Calculated properties

r2SCAN on HSE06 geometries run on MgO (space group Fm-3m), Ga on Mg's site next to Li on Mg's site, charge -1, spin 1/2, about C2v symmetry, nucleus: Mg with 6 O at 2.07 to 2.14 Å, 4.09 Å from the atom with the most spin, mean of 2 alike (remark: this charge is never the stable one) finished: quadrupole coupling eQVzz/h of ²⁵Mg = -0.94 MHz, net spin on the atom (in its Voronoi cell) = 0.009 electrons